[DFT-r2SCAN] (110)-oriented beta-aluminum trifluoride surface: IP = 10.5 eV
[DFT-r2SCAN] (001)-oriented tetragonal Sr2ZrO4 surface [P4_2/ncm]: IP = 4.4 eV
[r²SCAN+rVV10] (010)-oriented orthorhombic ScInS3 surface [Cmc2_1]: IP = 6.7 eV
[r²SCAN+rVV10] (010)-oriented orthorhombic Cu2MgSiS4 surface [Pmn2_1]: IP = 5.3 eV
[DFT-r2SCAN] BaLaCuTe3 [Pnma], (101) surface: IP = 4.8 eV
[r²SCAN+rVV10] (11-20)-oriented rhombohedral silver(I) cyanide surface [R3m]: IP = 6.3 eV
[r²SCAN+rVV10] Bi4(P2Se6)3 [P21/c], (10-4) surface: IP = 5.6 eV
[DFT-r2SCAN] (100)-oriented orthorhombic Sn2Sb2Se5 surface [Pnma]: IP = 5.2 eV
[DFT-r2SCAN] (110)-oriented cubic Y3Au3Sb4 surface [I-43d]: IP = 4.6 eV
[DFT-r2SCAN] Rb2PbO3 [Cmc21], (110) surface: IP = 3.5 eV
[DFT-r2SCAN] (10-11)-oriented trigonal MgBe2N2 surface [P-3m1]: IP = 4.1 eV
[DFT-r2SCAN] (310)-oriented orthorhombic bismuth metasilicate surface [Cmc2_1]: IP = 6.1 eV
[DFT-r2SCAN] (110)-oriented Y3Sc2Al3O12 garnet surface: IP = 4.6 eV
[DFT-r2SCAN] (100)-oriented monoclinic lanthanum orthotantalate surface [P2_1/c]: IP = 6.3 eV
[DFT-r2SCAN] Ca3InN3 [P63/m], (0001) surface: IP = 4.1 eV
[r²SCAN+rVV10] (0001)-oriented rhombohedral bismuth triselenide surface [R-3m]: IP = 5.9 eV
[DFT-r2SCAN] (110)-oriented cubic LiBeAs surface [F-43m]: IP = 4.0 eV
[DFT-r2SCAN] (100)-oriented orthorhombic Zn3Sn2O7 surface [Cmc2_1]: IP = 6.5 eV
[DFT-r2SCAN] Bi2O2S [I4/mmm], (001) surface: IP = 5.8 eV
[DFT-r2SCAN] (100)-oriented orthorhombic Pb2In3Cl7 surface [Cmc2_1]: IP = 6.0 eV
[r²SCAN+rVV10] Ba2Cu2ThTe5 [C2/m], (10-1) surface: IP = 4.9 eV
[DFT-r2SCAN] (110)-oriented monoclinic Cu(BF4)F surface [C2/c]: IP = 8.8 eV
[DFT-r2SCAN] (010)-oriented monoclinic SrCaLaBiO6 surface [Pc]: IP = 5.8 eV
[DFT-r2SCAN] (11-20)-oriented trigonal CaZn4O5 surface [P3m1]: IP = 5.1 eV
[DFT-r2SCAN] iridarsenite (iridium diarsenide), (100) face: IP = 5.3 eV
[DFT-r2SCAN] CsCuCdS2 [I-4m2], (116) surface: IP = 4.2 eV
[DFT-r2SCAN] (010)-oriented orthorhombic TlCuHfS3 surface [Cmcm]: IP = 3.9 eV
[DFT-r2SCAN] (100)-oriented orthorhombic SrCaGe surface [Pnma]: IP = 2.2 eV
[DFT-r2SCAN] CaBi4O9 [P2/c], (111) surface: IP = 6.6 eV
[r²SCAN+rVV10] (11-20)-oriented rhombohedral CdGaPS surface [R3m]: IP = 5.8 eV
[r²SCAN+rVV10] (110)-oriented cubic caesium sodium bismuth chloride surface [Fm-3m]: IP = 6.7 eV
[DFT-r2SCAN] (100)-oriented orthorhombic MgCd2O3 surface [Cmc2_1]: IP = 6.0 eV